Neutral antisite Se on the Te sublattice (site 1 of 2) in tetragonal Pb6SSe3Te2 (P4mm, No. 99) (24-atom cell, μi = μi(pure element)) was studied in DFT (PBEsol), where its energy of formation equals -0.39 eV.
A neutral missing Ba atom in hexagonal ordered Ba0.5Sr0.5 (P63/mmc, No. 194) (in the barium-rich limit, using a cell of 36 atoms) was studied in r²SCAN+SOC (remark: doubtful: it includes the strain energy of another functional's geometry), where its energy of formation equals 1.07 eV.
Within DFT (PBEsol), a neutral missing Co atom in rhombohedral Fe6CoGe (R-3m, No. 166) (32-atom cell, μi = μi(pure element)) is found to have an energy of formation of 2.39 eV.
Within DFT (PBEsol), a neutral missing As atom (site 3 of 4) in triclinic ordered In0.625Ga0.375As0.5Sb0.5 (P1, No. 1) (32-atom cell, μi = μi(pure element)) is found to have an energy of formation of 1.69 eV.
Within PET-MAD-S 1.6 (machine-learned potential), neutral antisite Ag on the Sr sublattice in tetragonal SrAg2Te2 (I4/mmm, No. 139) (25-atom cell, μi = μi(pure element)) is found to have an energy of formation of 4.49 eV.
A neutral Sn vacancy (site 2 of 3) in Pb3Sn3SSe5 (P3m1) (36-atom cell, from the pure elements) was studied in r²SCAN+SOC (remark: doubtful: it includes the strain energy of another functional's geometry), where its energy of formation equals 0.90 eV.
Within SCAN+rVV10, a neutral missing Si atom (4-fold site) in monoclinic YPtSi2 (P21/m, No. 11) (32-atom cell, μi = μi(pure element)) (remark: doubtful: it includes the strain energy of another functional's geometry) is found to have an energy of formation of 2.01 eV.
Within DFT-LDA, a neutral F interstitial in CsScHgF6 (P312) (27-atom cell, from the pure elements) (remark: doubtful: it includes the strain energy of another functional's geometry) is found to have an energy of formation of 0.15 eV.
Within DFT (r2SCAN), neutral antisite Ti on the Mo sublattice (site 4 of 4) in tetragonal TiMo7 (P4/mmm, No. 123) (in the molybdenum-rich limit, using a cell of 32 atoms) is found to have an energy of formation of 0.50 eV.
Neutral antisite Sb on the Ir sublattice (next to 6 La and 3 Sb) in trigonal LaIrSb (P31m, No. 157) (27-atom cell, μi = μi(pure element)) was studied in SevenNet-0 (machine-learned potential), where its energy of formation equals 0.34 eV.
Within DFT (PBEsol), neutral antisite Pd on the Al sublattice in hexagonal Hf2PdAl3 (P63/mmc, No. 194) (36-atom cell, μi = μi(pure element)) is found to have an energy of formation of -0.36 eV.
Within PET-OMat-S (machine-learned potential), a neutral missing Ni atom (site 3 of 3) in tetragonal La2Ni4GaSi3 (P-4m2, No. 115) (30-atom cell, μi = μi(pure element)) is found to have an energy of formation of 1.33 eV.
Within hybrid DFT (HSE06), a neutral Y vacancy in YPtZnAl2 (I4mm) (25-atom cell, from the pure elements) (remark: doubtful: it includes the strain energy of another functional's geometry) is found to have an energy of formation of 4.19 eV.
Within DFT-LDA, a neutral missing Zr atom (site 2 of 3) in monoclinic Zr3Ti4NiSi8 (Pm, No. 6) (32-atom cell, μi = μi(pure element)) (remark: doubtful: it includes the strain energy of another functional's geometry) is found to have an energy of formation of 3.84 eV.
Within DFT-LDA, a neutral interstitial H atom in triclinic Pb4Cd3SeTe6 (P-1, No. 2) (28-atom cell, μi = μi(pure element)) is found to have an energy of formation of 0.84 eV.
A neutral missing F atom in rhombohedral barium hexafluoroplumbate (BaPbF6) (R-3m, No. 166) (24-atom cell, μi = μi(pure element)) was studied in hybrid DFT (HSE06), where its energy of formation equals 2.93 eV.